Calculated properties

## NbRu3 in I4/mmm
DFT-HSE06 results
remark: doubtful: it includes the strain energy of another functional's geometry
ΔH_f: -0.12 eV/atom

## CuPtSb (copper platinum antimonide) in F-43m, (110)-oriented surface, 8.6 Å thick layer
HSEsol results
computed E_gap: 0.00 eV

## LiAgPb2Cl6 in R3, S substituting for Cl (site 2 of 2), 1 in 18
DFT-HSE06 results
unit cell dimension a: 7.078 Å
c: 18.64 Å
average distance from the dopant site to its 4 nearest neighbors: 2.804 Å
relative change in volume per atom: -0.239 %

## YPt2Ge in P63/mmc, Al substituting for Pt, 1 in 16
r2SCAN+rVV10 results
density of states within about 0.4 eV of the Fermi energy: 0.371 states/eV per atom

## intermetallic RuCoNi in I4mm, (110)-oriented surface, 10.8 Å thick layer
HSE03 results
remark: doubtful
net spin moment: 1.61 μB/atom

## potassium niobate in Pm-3m
DFT-r2SCAN results
G_Hill: 125.5 GPa
Young's modulus (Voigt–Reuss–Hill average): 310.0 GPa
stiffness matrix element C11: 423.8 GPa
stiffness matrix element C12: 80.98 GPa
stiffness matrix element C44: 101.6 GPa
VRH Poisson's ratio: 0.235
expt.: C11 255 GPa (cubic perovskite), C12 80 GPa (cubic, high-temperature cubic phase), C44 90 GPa (cubic, high-temperature cubic phase)

## intermetallic WAl12 in Im-3, W-site Ti (Ti(W)), on 1 of 4 sublattice sites
optB88-vdW results
density of states within about 0.4 eV of the Fermi energy: 0.406 states/eV per atom

## Mg2VO4 (magnesium vanadium oxide) in Fd-3m
PBEsol+DMFT results
largest local d moment surviving at long times in the paramagnet: 0.970 μ_B
maximum equal-time d-shell moment: 1.523 μ_B

## BaPd6Ge4 (barium palladium germanide) in P-6m2
SG4 results
density of states within about 0.4 eV of the Fermi energy: 0.445 states/eV per atom

## CsLi2Sb (cesium lithium antimonide) in Pmmn, (100)-oriented surface, 19.1 Å thick layer
HISS+SOC results
conduction band minimum below the vacuum level: 2.08 eV

## Mg5Ni3O8 (magnesium nickel oxide) in R-3m
DFT-PBEsol results
largest local spin magnetic moment μ_spin: 1.529 μ_B

## FrCuO (francium copper oxide) in Cmcm, (100)-oriented surface, 6.1 Å thick layer
DFT-HSE06 results
valence band maximum below the vacuum level: 2.61 eV

## 1T-HfS2 in P-3m1, Mg substituting for Hf, 1 in 9
DFT-HSE06 results
remark: doubtful: it includes the strain energy of another functional's geometry
energy of substitution: 5.10 eV

## Mg2NiBr6 in C2/m, Cl substituting for Br (next to 2 Mg and 1 Ni), 1 in 18
PBEsol+DMFT results
largest local d moment surviving at long times in the paramagnet: 1.884 μ_B
maximum equal-time d-shell moment: 1.916 μ_B

## delafossite ScCuO2 in R-3m, Sr substituting for Sc, 1 in 7
DFT-PBEsol results
total spin moment m_s of the cell: 1 μ_B
largest local spin magnetic moment μ_spin: 0.117 μ_B

## Ti2Pd2GaSb (titanium palladium gallium antimonide) in I-42d, (110)-oriented surface, 6.4 Å thick layer
SevenNet-0 (machine-learned potential) results
surface energy per unit area: 1.01 J/m2

## wadsleyite (magnesium orthosilicate) in Imma, Mg-site Mn (Mn(Mg)) (site 1 of 3), on 1 of 8 sublattice sites
DFT-r2SCAN results
total spin moment m_s of the cell: 5 μ_B
largest local spin magnetic moment μ_spin: 4.319 μ_B

## hexagonal LaH3O3, (0001)-oriented surface, 3.8 Å thick layer
r2SCAN+D3(BJ)+SOC results
surface energy per unit area: 0.62 J/m2

## intermetallic TiW6 in R-3m, Ti-site Ta (Ta(Ti)), on 1 of 4 sublattice sites
optPBE-vdW results
remark: doubtful: it includes the strain energy of another functional's geometry
energy of substitution: 0.16 eV

## InGa4AsSb4 in Cm
DFT-HSE06 results
remark: doubtful
computed largest gap near E_F: 0.466 eV

## intermetallic MnCo4 in I4/m, (110)-oriented surface, 3.9 Å thick layer
DFT-HSE06 results
net spin moment: 2.46 μB/atom

## K2Pd3Te4 in Fmmm, (001) surface, 20.2 Å film
optB88-vdW results
valence band maximum below the vacuum level: 3.67 eV

## SrCuGaSi2 (strontium copper gallium silicide) in I-4m2, (100)-oriented surface, 8.5 Å thick layer
DFT-r2SCAN results
surface energy per unit area: 0.83 J/m2

## BaSrRhGe (barium strontium rhodium germanide) in R3m, (11-20)-oriented surface, 8.6 Å thick layer
DFT-PBEsol results
computed E_gap: 0.00 eV